Calculated properties

Pt₂Ru (space group Immm, no. 71), neutral Ru vacancy defect, supercell of 27 atoms by MS2 → near-Fermi-level density of states (DOS, window half-width ≈ 0.4 eV) 1.236 states/eV per atom